Simulation summary

Crystal; Symmetry; System; Method; Remark; Result
W3CuAl2; P2/m, No. 10; -; DFT-r2SCAN; -; volume 14.8 Å³/atom
CsAlSe3; Cc, No. 9; +1.6% biaxial strain in the (001) plane; DFT-PBEsol; -; frequency of the lowest Γ-point optical mode (negative values denote imaginary frequencies) 19.95 cm⁻¹
In2Al2PSb3; Pmm2; -; PBE0; -; calculated electronic band gap 1.60 eV
HfPdPtAu; F222; -; r2SCAN+SOC; -; density of states within about 0.4 eV of the Fermi energy 0.286 states/eV per atom
ordered Mg0.75Hg0.25S0.5Se0.5; R3m, No. 160; -; r2SCAN+D3(BJ); -; E_form -1.22 eV atom⁻¹
CaAg2AlS4; I-42m, No. 121; -; DFT-PBEsol; without LO-TO splitting; highest Γ-point phonon frequency 433 cm⁻¹
SiGe; Imm2; -1.6% biaxial strain in the (001) plane; GW (G₀W₀@r2SCAN); -; calculated Eg^dir 1.086 eV
TiNbCu4Al2; Pmm2, No. 25; -; DFT (LDA); -; density of states within about 0.2 eV of the Fermi energy 0.764 states/eV per atom